First-principles data

1. gaseous Zr(vinyl)(NMe2)3⁻, doublet, anion of: tris(dimethylamido)(vinyl)zirconium: ωB97X-D3(BJ) (remark: the ion is at best metastable) largest N-Zr-N angle 109 degrees